Crystal & Space group & Case & Theory & Remark & Result \\
\hline
gaseous In(OAc)2 & - & name: bis(acetato)indium & G0W0@ωB97X-D3(BJ)//ωB97X-D3(BJ) & not checked against measurements & vertical ionization energy from occupied level 1 (counted from the HOMO, degenerate levels as one) 8.4 eV; vertical ionization energy from occupied level 2 (counted from the HOMO, degenerate levels as one) 10.6 eV; vertical ionization energy from occupied level 3 (counted from the HOMO, degenerate levels as one) 11.0 eV; vertical ionization energy from occupied level 4 (counted from the HOMO, degenerate levels as one) 11.3 eV; vertical ionization energy from occupied level 5 (counted from the HOMO, degenerate levels as one) 11.6 eV; vertical ionization energy from occupied level 6 (counted from the HOMO, degenerate levels as one) 13.0 eV \\
β-Si₃N₄(0001) surface with 6.0 NH₂/nm² and 6.0 NH/nm² & - & reaction N-SiHCl2* + NH2 → N-SiCl2* + NH3 (hydrogen abstraction by a radical; following N-H* + SiHCl3 → N-SiHCl2* + HCl; the grafted Si is bonded to one NH of the surface), simulation cell of area 1.50 nm² & HSE06-D3(BJ)//r2SCAN+rVV10 with a ωB97M-V cluster correction & not checked against measurements & forward barrier from the adsorbed state 0.24 eV; E(TS) − E(separated reactants) 0.01 eV; E(TS) − E(adsorbed products) 1.04 eV; overall barrier height including desorption, max(E_j − E_i) over all states i and later states j 0.24 eV \\
α-quartz SiO₂ & - & vacancy–zirconium complex (V_Si–Zr_Si), μ_tot(q = +1) = 1 μB, μ_tot(q = 0) = 0 μB & DFT-HSE06 & from an extrapolated curve; such values missed their lab check & lattice relaxation energy in charge state +1, starting from the relaxed structure of charge state 0 1.48 eV; electron–phonon coupling strength (Huang–Rhys factor) in charge state +1, from the geometry of charge state 0 56 \\
GaSb & F-43m & interstitial F at the Ga core of the 90° Shockley partial, Burgers vector 1/6⟨112⟩, line along ⟨110⟩, glide plane (111), core structure: glide set, with the double-period reconstruction, one defect per 17.3 Å of line & dielectric-dependent r2SCAN hybrid on r2SCAN geometries & the same calculation in r2SCAN missed its lab check in Si; depends on the cell, as carriers may sit on the other dislocation; an electronic state is unsure & defect–dislocation binding energy at midgap E_F, q = 0 at the core and q = -1 in the bulk, positive for attraction 1.11 eV \\
a Si vacancy near the interface of SiO2 on 4H-SiC(1-100) & - & 2.1 Å into the 4H-SiC from interface 2, at a site bonded to 4 C & DFT-HSE06 & one site in one model; shallow levels aren't counted; the defect moves or rebonds away from this site; includes a wider rearrangement of the stack & favored charge state with the Fermi energy at the 4H-SiC VBM 2 e; q(E_F = E_C), 4H-SiC -2 e \\
bixbyite In₂O₃ & No. 206 & oxygen self-interstitial (Oᵢ), charge -2, C3 symmetry, local vibrational mode: the 2nd highest of 3, mostly of atoms other than the defect's O & DFT-r2SCAN & its lab check passed, but had no case like this & ω_harm 674 cm⁻¹; vibrational wavenumber in the harmonic approximation using a cell with 80 sites and a single k point 694 cm⁻¹; harmonic frequency ω with the defect oxygen atom labeled as ¹⁸O instead of ¹⁶O 673 cm⁻¹ \\
HfO2 & Pca21 & Sr on Hf's site, net spin 0 μB at charge 0 and 1 μB at charge -1 & HISS & one charge is never the lowest (negative U); this method missed its lab check & (0/−) thermodynamic transition level above the valence band edge 1.86 eV; (0/−) thermodynamic transition level below the conduction band edge 5.11 eV \\
reaction Ti(N(CH3)2)2Cl2* → Ti(CH3NCH2)(N(CH3)2)Cl2* + H* on Al-terminated Al3Ti(110) precovered with 5.0 C2H5 per nm² & - & A = 1.4 nm² & rev-vdW-DF2 & this method missed its lab check on clean surfaces' barriers; the barrier may be too high, as the path starts above the reactants' lowest state; the program warned about an electronic state; the layer rearranges into a higher form than its reference, and a lower one may exist & activation energy (E_a) relative to the adsorbed reactant state 2.19 eV; apparent activation barrier, referenced to the gas-phase reactant 1.67 eV \\